According to r2SCAN meta-GGA, a carbon–silicon defect pair (C$_{\mathrm{O}}$–Si$_{\mathrm{Zr}}$) in monoclinic ZrO$_2$ in P2$_1$/c (charge +3, at a 3-fold site of O, C1 symmetry, atom: the defect's Si, with 4 O and 1 C as neighbours) has a single-atom (Einstein) wavenumber (stiffest axis, with all other atoms held) of 628 cm-1, a single-atom (Einstein) wavenumber (middle axis, with all other atoms held) of 534 cm-1 and a single-atom (Einstein) wavenumber (softest axis, with all other atoms held) of 440 cm-1.
According to HSE06 hybrid DFT, a copper–tin defect pair (Cu$_{\mathrm{Zn}}$–Sn$_{\mathrm{Zn}}$) in wurtzite ZnO (lowest formation energy configuration for each q) (remark: not checked against measurements) has a relaxation volume (charge +2, Fermi level at the valence band top) of 12.1 Å³, a relaxation volume (charge +2, Fermi level at the conduction band bottom) of 17.2 Å³, a slope of the formation energy with tensile biaxial strain in the (001) plane (charge +2, Fermi level at the valence band top) of -149 meV/%, a slope of the formation energy with tensile strain under uniaxial stress along [100] (charge +2, Fermi level at the valence band top, minimum over orientations) of -49 meV/% and a slope of the formation energy with tensile strain under uniaxial stress along [100] (charge +2, Fermi level at the valence band top, maximum over orientations) of -30 meV/%.
According to PBEsol + non-self-consistent spin-orbit coupling on rescaled r2SCAN geometries, a free-standing 1.73 nm thick (111) film of AuAl2 in Fm-3m (15 atomic layers, both faces Al-terminated and cut 0.87 Å above the next Au layer, 300 K, current along [10-1]) (remark: not checked against measurements) has a ballistic conductance per width of 11.6 G₀/nm, a ballistic conductance per cross-sectional area of 0.519 ×10¹⁵ S/m², a ratio to the bulk's ballistic conductance per area of 0.780 and a ratio to the bulk's conductivity (at the same constant relaxation time) of 0.622.
According to optB86b-vdW on r2SCAN geometries, Bi migration by the vacancy mechanism in MoP in P-6m2 (on P's site, paired with a vacancy of P, rich limits set by the pure elements or spontaneous vacancies, ignoring other compounds) (remark: the same calculation in r2SCAN missed its lab check; diffusion in real samples may be far faster) has an activation energy of diffusion with equilibrium vacancies (Mo-rich) of 4.11 eV and an activation energy of diffusion with equilibrium vacancies (P-rich) of 5.48 eV.
According to binary-encounter-Bethe (BEB) theory on G0W0 levels//ωB97X-D3(BJ), gaseous Mg(EtCp)2 (name: bis(ethylcyclopentadienyl)magnesium) (remark: not checked against measurements) has a total electron-impact ionization cross section at 8 eV of 0.0247 Å², a total electron-impact ionization cross section at 10 eV of 1.44 Å², a total electron-impact ionization cross section at 12 eV of 3.09 Å², a total electron-impact ionization cross section at 15 eV of 7.38 Å², a total electron-impact ionization cross section at 20 eV of 15.8 Å² and a total electron-impact ionization cross section at 30 eV of 27.9 Å².
At the HSE06 hybrid DFT level, the iron interstitial (Fe$_{\mathrm{i}}$) in ZB GaAs (lowest formation energy configuration for each q) shows a transition level above valence band (+2/+1) of 0.20 eV, a pressure coefficient of the transition level's height above the valence band (+2/+1) of -51 meV/GPa and a pressure coefficient of the transition level's depth below the conduction band (+2/+1) of 168 meV/GPa.
According to r2SCAN meta-GGA, H_O in a-InTiO (In:Ti = 5:1) (remark: a learned potential made the glass; not checked against measurements; in r2SCAN it would probably ionise first at some sites) has a standard deviation over sites of the lowest single-hop barrier (charge +1, from H on metal to a hydroxyl) of 0.47 eV and a standard deviation over sites of the lowest single-hop barrier (charge +1, H moves among the metals) of 0.67 eV.
According to vdW-DF2, RuO$_4$/Cu(100), clean surface (molecularly adsorbed at 0.99 per nm²) (remark: the same calculation in r2SCAN+rVV10 missed its lab check) has an adsorption energy (negative if bound) of -2.39 eV.
At the DFT (PBEsol) level, diffusion of the interstitial O along the coincidence interface of RuAl(110) with Ti-terminated TiN(111) (matched at 13:21 surface cells, rotated by 11.3°, TiN strained by 1.7% and -1.2%) (remark: the same calculation in r2SCAN missed its lab check; an idealized interface) shows a segregation energy from the same defect in bulk RuAl (negative if bound) of -2.33 eV.
At the LAK on r2SCAN geometries level, an In atom (neighbours O at 2.09, 2.12, 2.13, 2.16 and 2.34 Å; nearest metal Ga at 3.06 Å; 4.86 Å from the defect) at an O vacancy holding one H (charge 0; as H on metal; the missing O was bonded to 1 In, 1 Ga and 1 Zn; nearest metals Zn at 1.7 Å, Ga at 2.0 Å, In at 2.6 Å, Ga at 3.1 Å and Ga at 3.3 Å) in amorphous In-Ga-Zn oxide (In:Ga:Zn = 1:2:1) (remark: a learned potential made the glass; it may ionize in a larger cell; this form is never the stable one in HSE06) shows a net s spin on the atom (in its PAW sphere) of 0.008 electrons, a net p spin on the atom (in its PAW sphere) of 0.001 electrons and a net d spin on the atom (in its PAW sphere) of 0.000 electrons.
At the ωB97X-V level, the product complex of the gas-phase ligand exchange NiCl2 + Al(N(CH3)2)3 → Ni(N(CH3)2)Cl + Al(N(CH3)2)2Cl (spin multiplicity 3) shows a Ni-N distance (additional bond between the two reactants) of 2.00 Å, a Ni-N Mayer bond order (additional bond between the two reactants) of 0.59, a total Hirshfeld charge on the first reactant's atoms of -0.20 e and a net spin population on the first reactant's atoms of 1.75.
At the RPBE-D3//r2SCAN+rVV10 level, H$_2$O$_2$ on α-cristobalite SiO$_2$ (101) with 4.9 F per square nanometre (molecularly adsorbed at 0.61 per nm²) (remark: not checked against measurements) shows an adsorption energy (negative if bound) of -0.26 eV.
According to r2SCAN meta-GGA, an O atom (bonded to 3 In and 1 Ga; 3.09 Å from the defect) at an O vacancy (charge +2; the missing O was bonded to 2 In and 1 Ga; nearest metals Ga at 2.6 Å, In at 2.6 Å, In at 2.8 Å, In at 3.2 Å and In at 3.4 Å) in amorphous oxide of In and Ga in the atomic ratio 2:1 (remark: not checked against measurements; a learned potential made the glass; includes a lasting rearrangement of the glass; without the cell's charged background, about 0.2 eV higher per unit of positive charge; with the core hole its sign may differ) has an initial-state O 1s binding-energy shift (relative to its element's mean in the defect-free film) of 0.12 eV and an initial-state O 1s binding-energy shift (relative to the same atom without the defect) of 0.11 eV.
At the r2SCAN meta-GGA level, an In atom (bonded to 5 O; 3.15 Å from the defect) at interstitial H (charge -1; as H on metal; nearest metals Zn at 1.7 Å, In at 1.9 Å, In at 2.3 Å, In at 3.1 Å and In at 3.4 Å) in amorphous oxide of In and Zn in the atomic ratio 5:1 (remark: such values missed their lab check, which had only other elements; a learned potential made the glass; usually not the lowest form at this charge) shows a quadrupole coupling C_Q of ¹¹⁵In of 146 MHz and a field-gradient asymmetry η of 0.58.
At the HISS level, a near-interface V_O–S defect in the Al$_2$O$_3$/GaN(0001) stack (a-Al$_2$O$_3$/GaN(0001) Ga-face, interface 1, 0.8 Å into the a-Al$_2$O$_3$) (remark: one site in one model; a metastable level in HSE06; includes a wider rearrangement of the stack; the same calculation in HSE06 missed its lab check) shows a transition level above valence band of GaN (+2/+1) of 1.75 eV.
According to LC-ωPBE-D3(BJ)/SMD//B3LYP-D4, the aqueous cleavage of the Si-Ge bond of SiH3-GeH3 (a cluster model of SiGe) by HF with H3O⁺ (3 further explicit waters, etchant at 1 mol/L, its parts already together, direct path with no adduct) (remark: this method missed its lab check; ωB97M-V's barriers for Ge and SiGe are far above those from measured etch rates) has a Gibbs energy barrier at 25 °C (largest rise from the reactants or any minimum reached first) of 133.8 kJ/mol and a log10 of the Eyring rate per bond in s⁻¹ (25 °C, 1 mol/L of preassociated etchant) of -10.6.